Calculated properties

When MnNi2As [Fm-3m] is calculated with DFT (r2SCAN), the density is 8.36 g/cm³, the energy above competing phases is 152 meV/atom, the cohesive energy is 4.03 eV/atom and the states at Fermi level is 0.48 per eV per atom.
When In2O3 [Pbcn] (temperature: 300, grain: 20, mass of: In, mass: 69.7) is calculated with Boltzmann equation in r2SCAN, with In's mass set to 69.7, the share of the lattice thermal conductivity that is tunnelling between modes at 300 K by the Boltzmann equation in r2SCAN, with one element's mass changed is 4.00 %, the share of the heat-carrying phonons' scattering that is by four-phonon collisions at 300 K by the Boltzmann equation in r2SCAN, with one element's mass changed is 3.0 %, the free path beyond which half of the heat is carried at 300 K by the Boltzmann equation in r2SCAN, with one element's mass changed is 74.2 nm, the lattice thermal conductivity along a at 300 K by the Boltzmann equation in r2SCAN, with one element's mass changed is 12.58 W/(m K), the lattice thermal conductivity along b at 300 K by the Boltzmann equation in r2SCAN, with one element's mass changed is 13.18 W/(m K) and the lattice thermal conductivity along c at 300 K by the Boltzmann equation in r2SCAN, with one element's mass changed is 12.78 W/(m K).
When cubic Sr6HfO8 [No. 225] is calculated with an optimally tuned hybrid (PBE-based, with a spin-orbit correction), the calculated excess of the least direct gap over the band gap, by the optimally tuned hybrid is 0.00 eV.
We ran DFT (r2SCAN) on Mg2GeSiN4 [Pmn21] and found that its density is 3.83 g/cm³, its energy above competing phases is 55 meV/atom and its cohesive energy is 4.89 eV/atom.